## SrRu2O6 in No. 162, bands: r2scan, kelvin: 600
r²SCAN+DMFT on the frontier bands at 600 K, paramagnetic results
paramagnetic-state persistent on-site moment (one Cartesian component) from dynamical mean-field theory on the frontier bands: 2.9 μB